We ran GGA-PBEsol on TeSO6 (R-3) (remark: without LO-TO splitting) and found that its maximum zone-center phonon frequency (no LO-TO splitting) is 773 cm⁻¹. We ran Stillinger-Weber (force field) on HgZn3Se3Te (Pmm2) (remark: without LO-TO splitting) and found that its maximum zone-center phonon frequency (no LO-TO splitting) is 318 cm⁻¹.